Q: What does B3LYP-D4/C-PCM with 12 explicit outer waters give for [Pd(C<sub>3</sub>H<sub>3</sub>O<sub>4</sub>)(H<sub>2</sub>O)<sub>3</sub>]⁺ in aqueous solution (square planar, singlet, ligand bound by 1 carboxyl O, protonated at carboxyl O; ligand, in any protonation state: malonate)?
A: The mean bond length from Pd to the ligand's carboxyl O is 2.001 Å, the mean bond length from Pd to water is 2.049 Å, the number of hydrogen bonds donated to the outer waters is 6 and the number of hydrogen bonds accepted from the outer waters is 5.